First-principles data

1. PtSiCSn (Pmm2): TPSS (remark: doubtful: it includes the strain energy of another functional's geometry) formation energy from the elements 0.2 eV per atom
2. Nb2V3Mo (R-3m): SevenNet-0 (machine-learned potential) formation energy from the elements -0.1 eV per atom
3. Sr3N2 (P-3m1): RPA@r2SCAN formation energy from the elements -0.5 eV per atom; vs lab value: Sr3N2 (phase not stated): formation enthalpy -93.4 kcal/mol (298 K)
4. C6H21BN3P (Cc): PET-OMAD-S+D3(BJ) (machine-learned potential) formation energy from the elements -0.2 eV per atom
5. MnFePdNi9 (P4mm, No. 99): WC (remark: doubtful: it includes the strain energy of another functional's geometry) formation energy from the elements -0.1 eV per atom
6. Mn2Co3Ge (P63/mmc, No. 194): r²SCAN (remark: doubtful: it includes the strain energy of another functional's geometry) formation energy from the elements -0.2 eV per atom
7. SbTeSe3 (P21/m, No. 11): OFR2 (remark: doubtful: it includes the strain energy of another functional's geometry) formation energy from the elements 0.0 eV per atom
8. CaZn2As2 (P4/nmm, No. 129): vdW-DF3-opt2 formation energy from the elements -0.4 eV per atom
9. MnCoZn2 (P4/mmm, No. 123): PET-OMat-S (machine-learned potential) formation energy from the elements 0.0 eV per atom
10. NbPtAg3Pd (P1, No. 1): LAK (remark: doubtful: it includes the strain energy of another functional's geometry) formation energy from the elements 0.0 eV per atom
11. BaAu2HfTe4 (I222, No. 23): SCAN (remark: doubtful: it includes the strain energy of another functional's geometry) formation energy from the elements -0.8 eV per atom
12. Rb2SnBr2I2 (I4/mmm, No. 139): AM05 (remark: doubtful: it includes the strain energy of another functional's geometry) formation energy from the elements -1.3 eV per atom
13. In5N2PAs2 (Imm2, No. 44): r²SCAN formation energy from the elements -0.1 eV per atom
14. KRuO3 (Pm-3m, No. 221): HSE06 formation energy from the elements -1.0 eV per atom
15. Ru3Se4 (R-3m): rev-vdW-DF2 formation energy from the elements 0.1 eV per atom
16. BaCaIr3Rh (R-3m, No. 166): PBEsol formation energy from the elements -0.2 eV per atom